orthorhombic La$_{3}$Ga$_{2}$Si$_{3}$ (lanthanum gallium silicide) (space group Cmcm, no. 63) by r2SCAN -> average QTAIM charge of La 1.35 e, average QTAIM charge of Ga -0.60 e, average QTAIM charge of Si -0.95 e
tetragonal intermetallic SrMgPt$_{2}$Al (space group I$\bar{4}$m2, no. 119) by r2SCAN -> average QTAIM charge of Sr 1.41 e, average QTAIM charge of Mg 1.57 e, average QTAIM charge of Pt -2.33 e, average QTAIM charge of Al 1.68 e
K2NaAgSe2 (space group Ibam) by r²SCAN+rVV10 -> average QTAIM charge of K 0.78 e, average QTAIM charge of Na 0.81 e, average QTAIM charge of Ag 0.18 e, average QTAIM charge of Se -1.27 e
hexagonal AsPSc$_{2}$ (space group P6$_{3}$/mmc, no. 194) by r2SCAN -> average QTAIM charge of Sc 1.69 e, average QTAIM charge of As -1.61 e, average QTAIM charge of P -1.77 e
orthorhombic Fr$_{2}$ZrTe$_{3}$ (francium zirconium telluride) (space group Cmcm, no. 63) by r²SCAN+rVV10 -> average QTAIM charge of Fr 0.79 e, average QTAIM charge of Zr 1.76 e, average QTAIM charge of Te -1.11 e
orthorhombic intermetallic V$_{4}$CrRu (space group Cmmm, no. 65) by r2SCAN -> average QTAIM charge of V 0.48 e, average QTAIM charge of Cr -0.23 e, average QTAIM charge of Ru -1.69 e
rhombohedral Ba$_{3}$InLaO$_{12}$W$_{2}$ (space group R3m, no. 160) by r2SCAN -> average QTAIM charge of Ba 1.60 e, average QTAIM charge of La 2.25 e, average QTAIM charge of In 2.00 e, average QTAIM charge of W 3.10 e, average QTAIM charge of O -1.27 e
tetragonal ThRu$_{2}$Ge$_{2}$ (thorium ruthenium germanide) (space group I4/mmm, no. 139) by r2SCAN -> average QTAIM charge of Th 1.87 e, average QTAIM charge of Ru -0.70 e, average QTAIM charge of Ge -0.24 e
orthorhombic intermetallic VMoCoPt (space group Pmmm, no. 47) by r2SCAN -> average QTAIM charge of V 1.08 e, average QTAIM charge of Mo 0.47 e, average QTAIM charge of Co -0.16 e, average QTAIM charge of Pt -1.39 e
Cs2Ac2ZrSe6 (space group C2/m) by r²SCAN+rVV10 -> average QTAIM charge of Cs 0.80 e, average QTAIM charge of Ac 1.99 e, average QTAIM charge of Zr 2.10 e, average QTAIM charge of Se -1.28 e
orthorhombic intermetallic VMn$_{2}$Rh$_{3}$ (space group Pmmm, no. 47) by r2SCAN -> average QTAIM charge of V 1.19 e, average QTAIM charge of Mn 0.74 e, average QTAIM charge of Rh -0.89 e
Cs2Sc2Sb2O7 (space group P-3m1) by r2SCAN -> average QTAIM charge of Cs 0.86 e, average QTAIM charge of Sc 2.04 e, average QTAIM charge of Sb 1.81 e, average QTAIM charge of O -1.35 e